Simulation summary

We ran DFT (PBEsol) on Ga3Al3Sb2P4 (space group Cm) and found that its volume is 22.8 Å³/atom.

We ran DFT-LDA on a sheet of HfSe2 (space group P63/mmc) (1 layer) and found that its ionization energy is 6.52 eV.

We ran DFT (PBE) on a neutral P interstitial in In2GaP3 (space group P3m1) (24-atom cell) (remark: doubtful) and found that its net spin moment of the cell is 0.109 μB and its largest spin moment on one atom is 0.019 μB.

When a neutral sulfur vacancy defect (next to 3 W) in NbWS4 (space group P-6m2) (24-atom host supercell) is calculated with PBE+D3(BJ), the density of states within about 0.4 eV of the Fermi level is 0.421 states/eV per atom.

We ran MEAM (force field) on a (111)-oriented surface of CoCu3 (space group Pm-3m) (thickness t = 4.1 Å) and found that its surface energy is 1.27 J/m2.

When K2Ag2SiGeO6 (space group C2) is calculated with SevenNet-l3i5 (machine-learned potential), the volume is 16.3 Å³/atom.

We ran DFT (PBEsol) on the (11-20) surface of delafossite AgAlO2 (space group R-3m) (7.2 Å film) and found that its ionization energy is 5.15 eV.

We ran rev-vdW-DF2 on SnGeSe2 (space group Pmc2_1) and found that its volume is 25.3 Å³/atom.

We ran LDA (VWN) on IrPt (space group P4/mmm) and found that its resistivity times mean free path, ρλ (along c) is 3.564 10⁻¹⁶ Ω m².

We ran DFT (PBE) on a (100)-oriented surface of CoNiAl2 (space group Pmma) (thickness t = 6.1 Å) and found that its computed band gap is 0.00 eV.

When antimony-site silicon (site 1 of 4) in Al3AsSb2 (space group P3m1) (on 1 of 12 sublattice sites) is calculated with PBE0 (remark: doubtful: the k-mesh, or the interpolation on it, may be too coarse), the net spin moment of the cell is 0.000 μB and the largest spin moment on one atom is 0.000 μB.

When the (100) surface of Sc3Ga2N5 (space group C2/m) (9.0 Å film) is calculated with DFT (PBEsol), the surface energy is 2.71 J/m2.

When the (100) surface of Ga3N2As (space group I-4m2) (7.0 Å film) is calculated with DFT (PBE), the surface energy is 0.68 J/m2.

When Nb4NiSn (space group P4/mcc) is calculated with BLYP, the density of states within about 0.4 eV of the Fermi level is 1.054 states/eV per atom.

When phosphorus-site carbon in GaAlPSb (space group R3m) (on 1 of 7 sublattice sites) is calculated with DFT (PBEsol), the density of states within about 0.4 eV of the Fermi level is 0.119 states/eV per atom.

We ran DFT (PBE) on the (010) surface of CdIn (space group Cmmm) (11.8 Å film) and found that its mean distance to the nearest neighbour is 3.227 Å, its distance between the film's outermost nuclei is 9.812 Å and its shortest distance between two atoms is 3.207 Å.

We ran DFT (PBE) on copper-site cobalt in stannite Cu2CdGeSe4 (space group I-42m) (on 1 of 8 sublattice sites) (remark: doubtful: the moment doesn't fit the electron count, so bands are partly filled on this k-mesh) and found that its computed gap between filled and empty levels is 0.000 eV.

When a neutral Zn vacancy (next to 3 S and 1 Se) in Zn2SSe (space group R3m) (28-atom cell, from the pure elements) is calculated with SevenNet-0 (machine-learned potential), the defect formation energy is 2.65 eV.

We ran PBE+D3(BJ) on selenium-site bismuth (site 4 of 6) in MoWSe3Te (space group P3m1) (on 1 of 18 sublattice sites) and found that its lattice constant a is 3.325 Å, its lattice constant c is 26.26 Å, its mean distance from the doped site to its 3 nearest neighbours is 2.876 Å and its change in volume per atom is 1.048 %.

When the (110) surface of CdZnTe2 (space group I-42d) (8.9 Å film) is calculated with DFT (PBEsol), the ionization energy is 5.25 eV.

We ran DFT (PBE) on HfZr2N3 (space group I4/mmm) and found that its volume is 12.0 Å³/atom.

We ran r2SCAN meta-GGA on phosphorus-site carbon in Na4HgP2 (space group R-3m) (on 1 of 8 sublattice sites) and found that its computed widest gap near the Fermi level is 0.641 eV and its computed gap between filled and empty levels is 0.000 eV.

We ran r2SCAN meta-GGA on a (100)-oriented surface of SnPbSeTe (space group P4/nmm) (thickness t = 4.4 Å) and found that its mean distance to the nearest neighbour is 2.894 Å, its distance between the film's outermost nuclei is 2.269 Å and its shortest distance between two atoms is 2.838 Å.

We ran HSE06 hybrid DFT on a (11-20)-oriented surface of Sn3SiGeC3 (space group R3m) (thickness t = 3.6 Å) and found that its ionization energy is 4.60 eV.